Q: What does r2SCAN+rVV10 give for orthorhombic Na$_2$ZnBr$_4$ (space group Pnma)?
A: The mean vibrational wavenumber of the Na sublattice is 147 cm⁻¹, the mean vibrational wavenumber of the Zn sublattice is 150 cm⁻¹ and the mean vibrational wavenumber of the Br sublattice is 97 cm⁻¹.

Task: estimate the r2SCAN+SOC result for n-type conduction in monoclinic Sr$_6$Mg$_7$H$_{26}$ (space group C2/m).
Answer: maximum power factor divided by relaxation time at 300 K 8.6 ×10¹⁰ W/(m K² s), maximum power factor divided by relaxation time at 600 K 15 ×10¹⁰ W/(m K² s) and maximum power factor divided by relaxation time at 900 K 20 ×10¹⁰ W/(m K² s)

Q: What does r2SCAN+rVV10 give for monoclinic ordered Ba$_{0.2}$Ca$_{0.8}$Se (space group C2/m)?
A: The E_above_hull is 38 meV atom⁻¹, the energy of cohesion is 4.77 eV/atom and the ρ$_{calc}$ is 4.14 g cm⁻³.

Task: estimate the r2SCAN+rVV10 result for orthorhombic BaAg$_2$Te$_2$ (space group Pnma).
Answer: enthalpy of formation -0.92 eV/atom

Q: What does HSE06+SOC give for positive charge carriers (holes) in monoclinic Ba$_2$Cu$_2$S$_3$ (space group C2/m)?
A: The thermopower at 900 K for a doping level of 1e+18 cm⁻³ is 738 μV K⁻¹, the thermopower at 900 K for a doping level of 1e+19 cm⁻³ is 541 μV K⁻¹, the thermopower at 900 K for a doping level of 1e+20 cm⁻³ is 345 μV K⁻¹ and the thermopower at 900 K for a doping level of 1e+21 cm⁻³ is 164 μV K⁻¹.

Q: What does r2SCAN+SOC give for positive charge carriers (holes) in orthorhombic yttrium scandate (YScO$_3$) (space group Imma)?
A: The maximum power factor divided by relaxation time at 300 K is 5.0 ×10¹⁰ W/(m K² s), the maximum power factor divided by relaxation time at 600 K is 13 ×10¹⁰ W/(m K² s) and the maximum power factor divided by relaxation time at 900 K is 24 ×10¹⁰ W/(m K² s).

Q: What does r2SCAN give for LaPO4 (space group P6222) (at 600 K)?
A: The 50% quantile of the κ$_L$-weighted phonon frequency distribution for a 100 nm grain size is 59 cm⁻¹ and the 90% quantile of the κ$_L$-weighted phonon frequency distribution for a 100 nm grain size is 293 cm⁻¹.

Task: estimate the r2SCAN+rVV10 and r2SCAN result for CsDySiS4 (space group P212121).
Answer: wavenumber ν̃ of the most intense IR line 501 cm⁻¹, intensity of the strongest infrared line 401 km/mol, total infrared intensity 2149 km/mol and maximum polar LO phonon wavenumber 588 cm⁻¹

Task: estimate the r2SCAN result for Zn 2p in orthorhombic La$_3$Pt$_4$Zn$_4$ (space group Immm) (reference: zinc, in space group 194).
Answer: Fermi-level-referenced binding energy (BE) 1021.26 eV, shift in binding energy -0.54 eV, core-level shift excluding final-state screening -0.60 eV and screening contribution to the core-level shift 0.06 eV

Task: estimate the r2SCAN result for cubic ordered In$_{0.25}$Al$_{0.75}$P (space group P$\bar{4}$3m).
Answer: elastic constant C$_{11}$ 126 GPa, elastic constant C$_{12}$ 63.9 GPa and elastic constant C$_{44}$ 60.0 GPa

Task: estimate the HSE06+SOC result for holes in BaCuN (space group C2/c).
Answer: thermopower at 600 K for a doping level of 1e+18 cm⁻³ 447 μV K⁻¹, thermopower at 600 K for a doping level of 1e+19 cm⁻³ 418 μV K⁻¹, thermopower at 600 K for a doping level of 1e+20 cm⁻³ 233 μV K⁻¹ and thermopower at 600 K for a doping level of 1e+21 cm⁻³ 89 μV K⁻¹

Q: What does r2SCAN and HSE06 give for hexagonal La$_3$CrWO$_6$S$_3$ (space group P6$_3$/m)?
A: The wavenumber ν̃ of the most intense IR line is 327 cm⁻¹, the intensity of the strongest infrared line is 2392 km/mol, the total infrared intensity is 12484 km/mol and the maximum polar LO phonon wavenumber is 642 cm⁻¹.